Calculations on the (107) surface plane of BaSrCaH<sub>4</sub>Cl<sub>2</sub> [I4mm, No. 107] with r2SCAN meta-GGA yield a surface energy of 0.45 J/m2.